{"formula": "underdense amorphous InGaZnO4 of density 5.53 g/cm³", "case": "Ga atom (neighbours O at 1.83, 1.84, 1.85 and 1.88 Å; nearest metal Ga at 3.06 Å; 2.33 Å from the defect) at interstitial H (charge +1; as a hydroxyl; nearest metals Ga at 2.3 Å, In at 2.8 Å, In at 2.9 Å, In at 3.2 Å and In at 3.3 Å)", "xc": "HSE06 ΔSCF on r²SCAN geometries", "remark": "not checked against measurements; a learned potential made the glass; without the cell's charged background, about 0.2 eV higher per unit of positive charge", "Ga 2p BE shift vs. mean Ga BE of the defect-free film [eV]": 0.24}